[rMS-RPBEl] AgGaAl5 (P4/mmm, no. 123): electronic density of states near the Fermi level (within about 0.4 eV) = 0.393 states/eV per atom
[HISS] Ta2MoN3 (P-62m, no. 189), V_Mo (q = 0) defect, 36-atom simulation cell: electronic density of states near the Fermi level (within about 0.4 eV) = 0.185 states/eV per atom
[AM05] BeSnPBi (Cc, no. 9): electronic density of states near the Fermi level (within about 0.4 eV) = 0.071 states/eV per atom
[r2SCAN+D3(BJ)] TaV3Te8 (P-6m2), Sb substituting for Te (site 4 of 4), 1 in 24: electronic density of states near the Fermi level (within about 0.4 eV) = 0.445 states/eV per atom, near-EF spin polarization = 35.39 %, maximum local spin moment = 1.431 μ_B